First-principles data

DFT (PBEsol) predicts that the neutral yttrium vacancy (V_Y) in AuYLaSi₃ in Fmmm, #69 (24-atom cell, from the pure elements) has a formation energy of 3.99 eV.
PBEsol+DMFT gives beryllium on the platinum site (Be_Pt) in half-Heusler PtTiGe (1 in 8) a largest lasting moment of a d shell in the paramagnet of 0.262 μB and a largest instantaneous moment of a d shell of 1.606 μB.
DFT-LDA predicts that a two-dimensional crystal of TlCaSCl in R3m, #160 (1 layer) (remark: doubtful: it includes the strain energy of another functional's geometry) has a formation energy of -1.62 eV/atom.
HSE06 hybrid DFT gives indium on the magnesium site (In_Mg) in Zn₂CdMgSe₄ in Pmm2, #25 (1 in 4) a calculated widest gap near the Fermi level of 1.793 eV and a calculated gap between filled and empty levels of 0.000 eV.
PET-MAD-S 1.6 (machine-learned potential) gives Fr₂SbAs₂ in C2/m, #12 a volume of 47.2 Å³/atom.
HSE06+D3(BJ) predicts that a sheet of Hf3Ti2S4Se6 in Cm (2 layers) has an ionization potential of 6.02 eV.
DFT (PBEsol) gives W substituting for Si (site 2 of 3) in orthorhombic BaSi2 in Pnma (1 in 16) a net spin moment of the cell of 0.092 μB and a largest spin moment on one atom of 0.065 μB.
DFT (PBEsol) predicts that In₈Au₃Pd₂ in Cmmm, #65 has a volume of 21.3 Å³/atom.
DFT (PBEsol) gives the Rb₂Te₅(001) surface in C2/m, #12 (10.2 Å film) a surface energy of 0.18 J/m2.
DFT (PBEsol) gives Se substituting for S (site 2 of 3) in Cd3Zn4S3Te4 in R3m (1 in 9) (remark: doubtful: it relaxed to a cell whose proportions differ from the given one's by over 8%) a substitution energy of 0.12 eV.
DFT (PBEsol) gives InTi₅ in Amm2, #38 (remark: without LO-TO splitting) a highest zone-center phonon of 257 cm-1.
r2SCAN meta-GGA gives potassium on the molybdenum site (K_Mo) in MoVO₅ in P4/n, #85 (1 in 4) a substitution energy of 5.19 eV.
DFT (PBEsol) predicts that the GaNi₄Zr₂Sb(101̄0) surface in P3̄m1, #164 (3.6 Å film) has a surface energy of 2.45 J/m2.
vdW-DF-C09 predicts that the Ni₄CoSi₁₀(101) surface in I4/m, #87 (9.1 Å film) has a density of states within about 0.2 eV of the Fermi level of 0.366 states/eV per atom.
r2SCAN+SOC gives the Mo₂AsS₂(010) surface in P2₁/m, #11 (9.5 Å film) a density of states within about 0.2 eV of the Fermi level of 0.356 states/eV per atom.
PET-MAD-S 1.6 (machine-learned potential) gives the InAuPd₄(100) surface in C2/m, #12 (8.4 Å film) a surface energy of 1.61 J/m2.